decomposition of surface-bound CHCHCHCHCH to surface-bound CHCHCHCHC and hydrogen adatom on Ru(101̄1); harmonic transition-state theory on optB88-vdW//rev-vdW-DF2 (remark: the same calculation in rev-vdW-DF2 missed its lab check on barriers); log10 k_fwd (s⁻¹) at 200 °C 10.9; log10 k_fwd (s⁻¹) at 300 °C 11.3; log10 k_fwd (s⁻¹) at 400 °C 11.6; log10 of the reverse rate constant in s⁻¹ at 300 °C, per site at unit coverages 5.2
the reaction CCHCH2CCCH2CH2CO* + O* → CCHCHCCCH2CH2CO* + OH* on Ir(211); harmonic transition-state theory on rev-vdW-DF2 (remark: this method missed its lab check on barriers); log10 of the forward rate coefficient in s⁻¹ per surface site at 200 °C, for unit coverages of the reactants 0.1; log10 of the forward rate coefficient in s⁻¹ per surface site at 300 °C, for unit coverages of the reactants 2.3; log10 of the forward rate coefficient in s⁻¹ per surface site at 400 °C, for unit coverages of the reactants 3.9; log10 of the reverse rate constant in s⁻¹ at 300 °C, per site at unit coverages -0.8